formula; space group; functional; r2SCAN-calculated gap in the absence of spin-orbit effects [eV]; observed
Cu6TeSe2; C2/c; r²SCAN; 0.15; -
AEL-type AlPO4; -; r²SCAN; 6.35; AlPO4 (phase not stated): optical gap 8.1 eV